Simulation summary

With HSE06, we obtain for CuAlSnS4 (Cmcm) a calculated energy gap of 0.19 eV.